Computed values

single H₂O (molecular or dissociated into 2 OH) in a-GaZnO (Ga:Zn = 2:1)
functional: HISS
remark: a learned potential made the glass; not checked against measurements, and a related check on crystals missed
standard deviation over sites neighbouring voids of the molecule → 2 OH dissociation energy: 0.44 eV